Calculated properties

| Crystal | Symmetry | System | Functional | Average volume per atom [Å3/atom] |
|---|---|---|---|---|
| ReV | Imma | - | DFT (r2SCAN) | 13.8 |
| TaZr3C2N2 | R-3m | (0001) in-plane biaxial strain of +2% | PET-OMat-S (machine-learned potential) | 12.4 |